Calculated properties

Formula & Space group & Case & Theory & Remark & Result \\
\hline
a single Y adatom on bare RuAl(110) & - & - & RPBE & the same calculation in r2SCAN+rVV10 missed its lab check on metal adatoms & energy of adsorption from the free atom (negative for stable adsorption) -5.023 eV \\
bare β-Ga2O3(010) & - & C atom (bonded to H and 2 C, and to Ga of the surface) of intact adsorbed acetylacetone (enol), coverage 0.73 per nm² & r2SCAN on r2SCAN+rVV10 geometries & the surface is metastable, as it has a lower form; at best metastable, as a reacted form is lower; a bond of the surface opens & ground-state q$_{Bader}$(C) -0.20 e; C Bader charge (core-hole state, incl. hole charge) -1.18 e; Bader electron gain ΔN of the adsorbate in response to core ionization (overestimates the transferred charge) 0.39 \\
bare Nb(110) following iodine adsorption, 6.5 × 10¹⁴ cm⁻² I added & - & reaction 1/2 I2(g) → I(surface), 0.92 nm² cell & r2SCAN+rVV10 & this method missed its lab check & mean ΔE$_{rxn}$ from zero up to this coverage -2.94 eV; average reaction energy from 4.3 per nm² to this coverage -2.41 eV \\
Pd(111) (clean surface) & - & surface Pd atom (bonded to H and 9 Pd; 0.1 Å above the adsorbate-free surface's top heavy atom; one of 2 alike) beside reacted SiH2I2 (split into SiH (on Pd), H (on Pd) and 2 × I (on Pd)), coverage 0.95 per nm² & r2SCAN on r2SCAN+rVV10 geometries & other products may be lower & ground-state q$_{Bader}$(Pd) 0.01 e; Pd Bader charge (core-hole state, incl. hole charge) 0.21 e; initial-state Pd 3d5/2 CLS range over like atoms (max − min) 0.08 eV \\
ordered Hf$_{0.5}$Zr$_{0.5}$O$_2$ & Pc & La–Y defect pair (LaZr–YHf), an ordered alloy, in its lowest form at each charge & DD-r2SCAN & the pair may not be bound; not checked against measurements & (−2/0) transition level above the valence band 1.38 eV; pressure coefficient of the energy separation from the VBM up to the (0/-2) level 4 meV/GPa; pressure derivative of the (0/-2) level depth below the conduction-band minimum 10 meV/GPa \\
Ta & P42/mnm & H migration by the interstitial mechanism, no tunneling, in the fastest direction, nearly isotropic & PBEsol + harmonic transition-state theory on rescaled r2SCAN geometries and vibrations & the same calculation in r2SCAN missed its lab check on activation energies & log10 of the diffusion coefficient in m²/s at 100 °C -12.6; log10 of the diffusion coefficient in m²/s at 400 °C -9.7; log10 of the diffusion coefficient in m²/s at 800 °C -8.4; apparent activation energy of the diffusion coefficient at 400 °C 0.47 eV; log10 of the diffusion pre-exponential factor D$_0$ (m²/s) at 400 °C -6.1 \\
Zn-for-Ru substitution in amorphous Ru$_{37}$Ta$_{37}$N$_{26}$ & - & mean over sites & PBEsol on r2SCAN geometries & not checked against measurements; a learned potential made the glass; only 2 sites gave a value & substitutional formation energy referenced to bulk Zn and bulk Ru 0.24 eV \\
ZB gallium(III) arsenide & - & Si–vacancy defect pair (SiAs–VGa), net spin 0 μB at charge 0 and 1 μB at charge -1 & HSE06 & it has rearranged away from the named sites; the same atoms are lower as another defect; one charge is never the lowest (negative U); such energies were too low in their lab check & vertical emission energy for radiative capture of an electron by the defect in charge state 0 0.11 eV; vertical photoionisation energy for hole release from charge state 0 1.24 eV \\
an In dangling bond (backed by two P and one O) with Si in place of the In near the interface of Al2O3 on In-terminated InP(001) & - & 0.3 Å into the InP from interface 2, the lower cation-terminated (001) face of InP against Al2O3 & TASK & one site in one model; the defect moves or rebonds away from this site; the same calculation in HSE06 missed its lab check & thermodynamic charge-state transition energy (+2/+1) from the valence band top of InP 1.05 eV \\
Mg_3 cluster on the clean ZrN(100) surface & - & lowest form found, unreacted with the surface & RPBE & the same calculation in r2SCAN+rVV10 missed its lab check & energy gain per atom on clustering of isolated adatoms (positive if clustering is favorable) 0.29 eV; detachment energy of one atom to an isolated adatom 0.45 eV; per-atom energy with the bulk metal as zero 0.44 eV; E$_b$ = (E$_{slab}$ + n E$_{atom}$ − E$_{cluster}$/slab)/n 0.89 eV \\
a-InGaZnO (In:Ga:Zn = 3:1:2) & - & O atom (of a hydroxyl; neighbours Ga at 1.86 Å (which has 5 O), In at 2.11 Å (6 O); H at 1.015 Å; 1.01 Å from the defect) at interstitial H (charge +1; as a hydroxyl; nearest metals Ga at 2.3 Å, In at 2.7 Å, In at 2.7 Å, In at 2.9 Å and In at 2.9 Å), 1 eV broadening, energy scale calibrated to ZnO's measured peak & r2SCAN with half a core hole & such values missed their lab check; a learned potential made the glass; includes a lasting rearrangement of the glass & O K-edge onset energy (σ = 0.25 Mb) 533.35 eV; normalized first moment of the O K-edge XAS spectrum over 528–548 eV 540.86 eV; O K-edge XANES peak energy (peak 1 of 2) 541.7 eV; O K-edge absorption peak energy (2nd of 2 peaks) 545.5 eV \\
α-aluminium oxide & - & C–Ga defect pair (CAl–GaAl), charge +2, spin 1/2, about C1 symmetry, nucleus: Al with 6 O at 1.86 to 2.02 Å, 2.02 Å from the atom with the most spin & PBEsol on HSE06 geometries & the isotropic part lacks core polarization & a$_{iso}$(²⁷Al) -10.5 MHz; ²⁷Al anisotropic hyperfine constant b (A∥ = a + 2b) 0.52 MHz \\
monoclinic ZrO2 & P21/c & Cu on Zr's site, charge -1 & r2SCAN & the ground state's spin is unsure & net Bader charge of one oxygen atom located 1.8 Å from the centre of the defect -1.14 e; q$_{Bader}$(O) at 1.9 Å from the defect centre (mean of 2 atoms, lower-valued of 2 distinct sets there) -1.21 e; partial charge q from Bader analysis of one O atom 1.9 Å away from the defect center, the higher in signed value of 2 types there -1.14 e; net Bader charge of one oxygen atom located 2.9 Å from the centre of the defect -1.23 e; net Bader charge of one zirconium atom located 3.0 Å from the centre of the defect 2.66 e; average Bader charge of 2 O atoms 3.0 Å from the defect center -1.30 e \\
bond scission in adsorbed NH$_3$ yielding NH$_2$* + H* on the Si/Ti-terminated (131) plane of the C54 polymorph of TiSi$_2$ (Miller indices for a < b < c) & - & - & rev-vdW-DF2 & this method missed its lab check & barrier height from the adsorbed reactant to the transition state 1.05 eV; apparent activation energy relative to the gas-phase reactant -0.41 eV \\
SiCl$_4$* ⟶ SiCl$_3$* + Cl* on a 19.1 nm⁻² Ir-precovered, Si-terminated IrSi(011) surface (b < a < c) & - & 1.57 nm² cell & RPBE//rev-vdW-DF2 & it binds differently on the clean surface & ΔE$_a$,app (covered − clean), with gas-phase reference states -0.55 eV \\
H at an interstitial site near the interface between HfO$_2$/SiO$_2$ and strained Si$_{0.75}$Ge$_{0.25}$(001) (in-plane lattice parameter of Si) & - & 1.3 Å into the amorphous SiO2 from interface 1, the upper (001) face of Si0.75Ge0.25 against SiO2, bonded to 1 Si at charge +1, bonded to 1 Si at charge -1 & HISS & one site in one model; a metastable level in HSE06; its rebonding leaves an atom further out short of a bond; the same calculation in HSE06 missed its lab check & thermodynamic charge-state transition energy (0/-1) from the valence band top of Si$_{0.75}$Ge$_{0.25}$ 0.01 eV \\
the aqueous cleavage of the Si-O bond of SiF3-OHf(OH)3 (a cluster model of a silicate of Hf) by HF with H3O⁺ & - & 3 further explicit waters, etchant at 1 mol/L, its parts already together, associative path & ωB97M-V/C-PCM//B3LYP-D4 & this method missed its lab check; the metal has fewer neighbors than in many solids, so may react far more easily than its film; the metal may hold too few waters; forms with a further bridge, which can be much lower, were left out & activation free energy at 25 °C (largest rise from the reactants or any earlier minimum) 42.3 kJ mol⁻¹; log₁₀(k$_{TST}$/s⁻¹) per bond (25 °C, [preassociated etchant] = 1 M) 5.4 \\
cubic boron arsenide & F-43m & Bi dopant on a B site (BiB), net spin 1 μB at charge +1 and 0 μB at charge 0 & DD-r2SCAN & - & configuration-coordinate difference ΔQ between the q = +1 and q = 0 equilibrium geometries 5.01 amu^½ Å; largest single-atom relaxation between charge states +1 and 0 0.36 Å \\
interstitial H near the interface of SiO2 on relaxed Si0.25Ge0.75(001) & - & 8.6 Å into the Si0.25Ge0.75 from interface 1, bonded to 1 Ge + 1 Si at charge +1, bonded to 1 Si at charge -1 & HISS & one site in one model; the same calculation in HSE06 missed its lab check & U_eff = E(q+1) + E(q−1) − 2E(q) at q = 0 -0.46 eV \\
zinc-blende GaP & F-43m & Te on P's site next to a vacancy of P, charge 0, atom: Ga with 2 P at 2.40 Å, 1 Ga at 2.61 Å and 1 Te at 2.99 Å, 1.9 Å from the defect & r2SCAN & - & Ga Bader charge q (ground state) 0.50 e; change in Ga Bader charge relative to the perfect crystal -0.30 e \\
gaseous 1,2,4-triazole & - & N atom (bonded to C and N), isolated molecule & CCSD(T) with a fixed core hole on r2SCAN+rVV10 geometries & - & N 1s binding energy shift relative to N bonded to 3 H in gas-phase NH$_3$ 0.40 eV \\
m-hafnium dioxide & - & Cd dopant on a Hf site (CdHf), charge 0, atom: Cd with 6 O at 2.14 to 2.42 Å, part of the defect & r2SCAN ΔSCF & such values missed their lab check, which had only other elements & ΔE$_B$(Cd 3d) relative to Cd_Hf (q = -2) 0.68 eV; Cd 3d BE shift due to initial-state effects, relative to the Cd-on-Hf defect at q = -2 0.75 eV; Cd 3d XPS shift due to final-state effects (referenced to cadmium substituting for hafnium in the -2 charge state) -0.07 eV \\
4H-silicon carbide & - & Si antisite on the C site neighboring a vanadium dopant on a Si site, 4H polytype, charge +3, Cs symmetry, local vibrational mode: the highest of 4, mainly a stretch of C-Si & r2SCAN & may lie within the host's longitudinal optical band & mode KE fraction on one C (1.76 Å from defect Si) 0.60; fraction of the mode's kinetic energy localized on the defect's Si atom 0.23; polar angle θ of the displacement relative to c (defect Si) 74 degrees \\
the gas-phase reaction WCl5 + Si(OH)(NH2)3 → W(OSi(NH2)3)Cl4 + HCl & - & second reactant: a molecular model of a silanol on nitride; surface modeled: silicon nitride & PW6B95-D3(BJ)//ωB97X-D3(BJ) & not checked against measurements; the new group bends back onto the metal, which a surface may not allow; strong spin-orbit coupling is left out & enthalpy change from reactants to products at 298 K -103.7 kJ mol⁻¹ \\
aqueous Si–Si hydrolysis of the silicon model cluster Si(SiH$_3$)(OH)$_2$–SiH$_3$ & - & 6 further explicit waters, in pure water, associative path & ωB97M-V/C-PCM//B3LYP-D4 & this method missed its lab check; the change with temperature is unreliable & per-bond log10 TST rate (rate in s⁻¹) in water alone at T = 80 °C -1.6; per-bond log10 TST rate (rate in s⁻¹) in water alone at T = 160 °C -0.8 \\
intermetallic ScAl & Pm-3m & vacancy-mediated Re diffusion, on Al's site, paired with a vacancy of Al & RPBE on r2SCAN geometries & the same calculation in r2SCAN missed its lab check & Q at fixed vacancy concentration 2.74 eV \\
homogeneous gas reaction in which Mo(CH$_2$CHCH$_2$)$_4$ and Zn(C$_2$H$_5$)$_2$ swap ligands to yield Mo(CH$_2$CHCH$_2$)$_3$(C$_2$H$_5$) and Zn(CH$_2$CHCH$_2$)(C$_2$H$_5$) & - & - & ωB97M-V//ωB97X-D3(BJ) & not checked against measurements & enthalpy change from reactants to products at 298 K 45.7 kJ mol⁻¹; free enthalpy of reaction Δ$_r$G at 100 °C and 1 bar 34.8 kJ mol⁻¹; free enthalpy of reaction Δ$_r$G at 200 °C and 1 bar 32.1 kJ mol⁻¹; free enthalpy of reaction Δ$_r$G at 300 °C and 1 bar 29.5 kJ mol⁻¹; free enthalpy of reaction Δ$_r$G at 400 °C and 1 bar 26.9 kJ mol⁻¹ \\
second intermediate in the aqueous cleavage of the Si-Si bond of SiF-Si at a corner of a ten-atom cage cut from silicon and capped with H, as on a (111) face (a cluster model of silicon) by F⁻ with NH4⁺ & - & 3 further explicit waters, etchant at 1 mol/L, its parts already together, associative path; at this point: with the bond broken and a new group on the center & B3LYP-D4/C-PCM & - & interatomic distance r(Si-Si) for the bond to the departing group 4.331 Å; Si-O bond length (entering group) 1.988 Å; angle between the newly bound group and the leaving group at the reaction center 44 degrees \\
HfS2 (P-3m1) with V on 11.1% of the Hf sites (1.7×10²¹ cm⁻³) & - & bulk layered crystal, periodic array of neutral dopants, at the undoped r2SCAN+rVV10 lattice, no spin-orbit coupling & r2SCAN on r2SCAN+rVV10 geometries & not checked against measurements; the valence band edge is ill-defined & mean energy of the minority-spin V d level in the conduction band above the valence band edge 1.99 eV; lower edge of the minority-spin V d resonance in the conduction band relative to the valence band maximum 1.16 eV; upper band edge of the V d level (minority spin) in the CB above the VB edge 3.12 eV; occupancy of the minority-spin V d level in the conduction band 0.0 %; fraction of the minority-spin V d conduction-band state localized on V 51 % \\
hydrogen-passivated (2×1) reconstruction of the germanium (001) surface, outside the reaction site & - & reaction BCl2* + H* → BCl* + HCl(g) (elimination from an adsorbed fragment; the group's Cl leaves with the other site's H, and its B atom bonds to that site) at the two atoms of one dimer (Ge-BCl2 and Ge-H), 2.56 nm² cell & RPBE//r2SCAN+rVV10 & not checked against measurements; other bonds change too & ΔE to the non-interacting products (reaction energy) 1.84 eV; E$_{rxn}$, adsorbed final state, no desorption 1.92 eV; energy of desorption of the gaseous product -0.07 eV \\
the aqueous cleavage of the Si-N bond of SiF3-N(CH3)SiH3 (a cluster model of SiCN) by acid hydrolysis with H3O⁺ & - & 3 further explicit waters, etchant at 1 mol/L, associative path & ωB97M-V/C-PCM//B3LYP-D4 & this method missed its lab check & complexation free energy at 25 °C (reactant complex minus separated reactants) 41.5 kJ mol⁻¹; Gibbs free energy of the first intermediate (adduct) relative to the separated reactants at 25 °C 72.2 kJ mol⁻¹; ΔG‡(TS2, H transfer) measured from the separated reactants at 25 °C 74.0 kJ mol⁻¹; ΔG(IM2) relative to isolated reactants (adduct, T = 25 °C) 21.7 kJ mol⁻¹; Gibbs free energy of the third intermediate (adduct) relative to the separated reactants at 25 °C 11.3 kJ mol⁻¹; G(product complex) − G(separated reactants) at 25 °C -38.5 kJ mol⁻¹ \\
tetragonal SrTiO$_3$(001) with a SrO top layer, initially bare, after 2.5 HCl per nm² are adsorbed & - & 1.21 nm² cell & r2SCAN+rVV10 & from a provisional projection & mean Cl-Sr ICOHP for added Cl bonded to 2 Sr -1.00 eV; mean chlorine–strontium bond order (ICOBI) for added chlorine bound to 2 Sr 0.15 \\